Q: What does PBEsol+U give for ordered Mo0.5W0.5O3 (P4mm) (remark: doubtful: the cell and its end members may not have kept one structure)?
A: The ΔE_mix vs. P4/nmm WO3 and P4/nmm MoO3 is 1.374 meV/atom.